Computed values

At the PBE level, Al3InSb4 in P-43m (remark: doubtful) shows an average electron effective mass of 0.06 m_0. According to LDA, ordered Sc$_{0.5}$In$_{0.5}$N in I-42d, No. 122 has an average electron effective mass of 0.47 m_0. According to GLLB-SC, Cs2AgSbCl6 double perovskite in Fm-3m (+3.6% biaxial strain in the (111) plane) has an average electron effective mass of 0.36 m_0. At the rSCAN level, OsAs$_{2}$ in Pnnm, No. 58 (on the lattice of FeAs2) shows an average electron effective mass of 0.56 m_0.